First-principles data

* Si (silicon), Al at a substitutional site next to Zn at a substitutional site, net spin 1 μB at charge 0 and 0 μB at charge -1: HISS (remark: such values missed their lab check) effective phonon energy ħΩ in charge state 0, along the 0/-1 configuration coordinate 24 meV, relaxation energy in charge state -1, from the equilibrium geometry of charge state 0 0.16 eV, Huang–Rhys S of the final charge state -1 after a vertical transition at the geometry of charge state 0 5.5, effective phonon energy ħΩ in charge state -1, along the 0/-1 configuration coordinate 29 meV, PL band width W(0 K) for electron capture by the 0 state 0.16 eV
* TiTaN2 (I41/amd), Cr on Ta's site, an ordered alloy: RPBE on r2SCAN geometries (remark: not checked against measurements) heat of solution of chromium (references: bulk Cr and bulk Ta) 1.13 eV
* near-interface Zn_Si in an a-SiO2/a-InGaZnO4 stack, 1.0 Å into the amorphous SiO2 from interface 1, at a site bonded to 4 O, Fermi level at the VBM of amorphous InGaZnO4, against hcp Zn and Si: HISS (remark: one site in one model; includes a wider rearrangement of the stack; not converged with the cell's size; a hybrid's energy for a metal is a doubtful reference; not checked against measurements) formation energy of the +2 charge state 4.85 eV, formation energy of the +1 charge state 6.33 eV
* Ta2N (ditantalum nitride) (P-31m, No. 162), interstitial Mo: PBEsol on r2SCAN geometries (remark: not checked against measurements) E_sol(Mo) vs. bulk Mo 7.22 eV
* Ru (ruthenium metal) (P63/mmc, No. 194), pair of substitutional titanium (replacing ruthenium) and interstitial nitrogen atoms, 96-site supercell, 1.98 Å apart, sharing 4 host neighbours, N beside 5 Ru: PBEsol on rescaled r2SCAN geometries (remark: not checked against measurements) binding energy Eb (positive values indicate an attractive interaction) 0.924 eV
* cubic boron nitride, Ni incorporated on the B sublattice, charge +1, spin 1, about Cs symmetry, nucleus: Ni with 4 N at 1.77 Å, part of the defect and with the most spin: PBEsol on HSE06 geometries (remark: transition-metal guests' couplings missed their lab check; much of the isotropic part may be the PAW potential's error; the orbital term is left out, and may be large) A_iso(⁶¹Ni) 29.3 MHz
* a-In–Ga–Zn–O with cation ratio In:Ga:Zn = 1:2:1, O atom (bonded to 1 In and 2 Ga; 3.01 Å from the defect) at an O vacancy holding two H (charge +2; as one H on metal and a hydroxyl; the missing O was bonded to 1 In, 1 Ga and 1 Zn; nearest metals Zn at 1.9 Å, Ga at 2.1 Å, In at 2.9 Å, Ga at 3.3 Å and Ga at 3.3 Å): r2SCAN (remark: not checked against measurements; a learned potential made the glass; without the cell's charged background, about 0.2 eV higher per unit of positive charge; with the core hole its sign may differ) initial-state ΔBE(O 1s) vs. the O mean in the defect-free film 0.76 eV, initial-state chemical shift of the O 1s XPS binding energy from the same atom's defect-free value 0.19 eV
* Nb on Ta's site in amorphous Ta75Si25, mean over sites: PBEsol on r2SCAN geometries (remark: not checked against measurements; a learned potential made the glass) substitutional formation energy referenced to bulk Nb and bulk Ta -0.02 eV
* vapor-phase conversion of HfI4 to Hf(N(CH3)2)I3 by protonolysis with HN(CH3)2 (byproduct HI): PBE0-D3(BJ)//ωB97X-D3(BJ) (remark: the same calculation in ωB97M-V missed its lab check on activation energies; the saddle lies below the separated products) activation enthalpy at 298 K relative to the separated reactants on the singlet surface 43.0 kJ mol⁻¹
* bare Ge(100), with buckled dimers (p(2×2)), N atom (bonded to 2 C and Sn, and to Ge of the surface; one of 2 alike) of intact adsorbed Sn(NMe2)4, coverage 0.78 per nm²: PBEsol ΔSCF on r2SCAN+rVV10 geometries (remark: its lab check passed, but had no case like this; at best metastable, as a reacted form is lower; less sure, as electrons probably drifted into a level that the hole pulls down) N 1s binding energy (referenced to the vacuum level of the adsorbate-free surface, calibrated to one measured line) 403.96 eV
* reaction Pt(CH3)2(CO)2(g) + HCOOH(g) → Pt(s) + CO2(g) + 2 CO(g) + 2 CH4(g): RPBE//rev-vdW-DF2 (remark: this method missed its lab check, putting depositions too far uphill) reaction energy from total electronic energies -0.81 eV, ΔG at 200 °C with each gas at 1 bar -2.67 eV, ΔG at 300 °C with each gas at 1 bar -3.03 eV, ΔG at 400 °C with each gas at 1 bar -3.37 eV
* layered hexagonal phase of AlN containing calcium at 8.33% and zirconium at 8.33% of the cation sites, constrained to stay flat, clamped to the wurtzite phase's (0001) plane at +3% biaxial strain, one quasi-random Al40Ca4Zr4N48 cell: r2SCAN+rVV10 ECN(N) 3.9, average bond length of N 1.933 Å
* beta-gallia, N incorporated on the O sublattice next to interstitial H, on the O site with 3 Ga neighbours at a mean 1.87 Å, net spin 1 μB at charge +1 and 0 μB at charge 0, in a metastable form at charge +1: HISS (remark: one charge is never the lowest (negative U)) mass-weighted displacement ΔQ between charge states +1 and 0 3.65 amu^½ Å, maximum displacement of any atom between the q = +1 and q = 0 geometries 0.26 Å
* the reaction WOCl4(g) + 2 Al(CH3)3(g) → W(s) + 2 Al(CH3)Cl2(g) + CO(g) + 3 CH4(g): optB88-vdW//rev-vdW-DF2 (remark: this method missed its lab check, putting depositions too far uphill) reaction energy from total electronic energies -2.86 eV, ΔG at 200 °C with each gas at 1 bar -4.55 eV, ΔG at 300 °C with each gas at 1 bar -4.88 eV, ΔG at 400 °C with each gas at 1 bar -5.21 eV
* Si diffusion into the Al/Ru-terminated RuAl(110) surface, 1.3 Si atoms/nm², from its most stable site on the surface to that 2.15 to 4.3 Å deep: r2SCAN+rVV10 on rescaled rev-vdW-DF2 geometries (remark: not checked against measurements; the slab may have a lower magnetic state; the saddle leads to a state with a displaced host atom) Ea (overall, without ZPE) 5.15 eV
* amorphous In-Ga-Zn oxide (In:Ga:Zn = 2:1:3), O atom (bonded to 1 In and 3 Zn at 1.93 to 2.12 Å), defect-free, quenched sample 6: LAK on r2SCAN geometries (remark: such values missed their lab check; a learned potential made the glass) electric quadrupole coupling constant C_Q of the O-17 nucleus 1.01 MHz
* gaseous Pt(CO)3(NMe3), name: tricarbonyl(trimethylamine)platinum: ωB97X-D3(BJ) zero-point energy 3.985 eV
* one S atom on free-standing monolayer h-BN with a six-atom pore (one ring) whose 6 edge atoms are each terminated by one H: transition-state theory on r2SCAN+rVV10 (remark: not checked against measurements; bonds of the sheet break open; the atom probably desorbs more easily than it passes; rough, by a factor of ten or more; no tunnelling) log₁₀ of the rate in s⁻¹ of crossing the membrane's permeation barrier from the landing site (T = 25 °C) -22.6, log10 ν₀ for crossing through the sheet from the landing site, 25 °C (ν₀ in s⁻¹) 12.3, log₁₀ of the rate in s⁻¹ of crossing the membrane's permeation barrier from the landing site (T = 400 °C) -3.1, log10 ν₀ for crossing through the sheet from the landing site, 400 °C (ν₀ in s⁻¹) 12.3
* α-aluminium oxide (R-3c, No. 167), C incorporated on the Al sublattice next to a missing O atom, net spin 0 μB at charge +1 and 1 μB at charge 0, in a metastable form at charge +1: DD-r2SCAN + one-dimensional multiphonon theory with HSE06 coupling (remark: it has rearranged away from the named sites; one charge is never the lowest (negative U); such values missed their lab check badly, and real capture can be far faster) hole capture cross-section σp at 300 K via direct multiphonon emission, defect charge q = 0 before capture 1.4e-24 cm²
* the reaction Rh(EtCp)(cod)* → Rh(cyclo[C(CHCH3)CHCHCHCH])(cod)* + H* on Rh(100), cod: 1,5-cyclooctadiene: harmonic transition-state theory on optB88-vdW//rev-vdW-DF2 (remark: the same calculation in rev-vdW-DF2 missed its lab check on barriers; an adsorbed state has a lower form, perhaps behind a barrier) log10 of the forward rate constant in s⁻¹ at 200 °C 10.4, log10 of the forward rate constant in s⁻¹ at 300 °C 10.8, log10 of the forward rate constant in s⁻¹ at 400 °C 11.1
* amorphous Ga-Zn-O with Ga:Zn = 2:1, O atom (bonded to 2 Ga and 1 Zn; 2.48 Å from the defect) at an O vacancy holding one H (charge -1; as H on metal; the missing O was bonded to 2 Ga and 2 Zn; nearest metals Ga at 1.8 Å, Zn at 2.1 Å, Zn at 2.1 Å, Ga at 2.4 Å and Ga at 3.3 Å): r2SCAN (remark: not checked against measurements; a learned potential made the glass; metals trap two of the electrons; includes a lasting rearrangement of the glass; without the cell's charged background, about 0.2 eV higher per unit of positive charge; with the core hole its sign may differ) initial-state ΔBE(O 1s) vs. the O mean in the defect-free film -0.16 eV, initial-state chemical shift of the O 1s XPS binding energy from the same atom's defect-free value -0.33 eV
* NbN (niobium mononitride) (P-6m2, No. 187), Rh dissolved, rich limits set by the pure elements or spontaneous vacancies, ignoring other compounds: PBEsol on r2SCAN geometries (remark: not checked against measurements) Q_int (equilibrium, Nb-rich, from the most stable site) 8.52 eV, Q_int (equilibrium, N-rich, from the most stable site) 11.18 eV
* Al2SbAs (P-4m2, No. 115), interstitial Cu, an ordered alloy, with the pure elements as reservoirs: rev-vdW-DF2 with HSE06 band edges (remark: a lower state may be missing; not checked against measurements) defect formation energy at mid-gap 1.16 eV, defect charge state q (EF at midgap) 1 e
* MgO (magnesia), Ga incorporated on the Mg sublattice next to Sc incorporated on the Mg sublattice, charge +1, spin 1/2, about C2v symmetry, nucleus: Mg with 6 O at 2.02 to 2.15 Å, 4.38 Å from the atom with the most spin, mean of 2 alike: PBEsol on HSE06 geometries (remark: this charge is never the stable one; the isotropic part lacks core polarization) ²⁵Mg isotropic hyperfine coupling constant -8.41 MHz, anisotropic ²⁵Mg hyperfine coupling constant b (A∥ = a + 2b) -0.32 MHz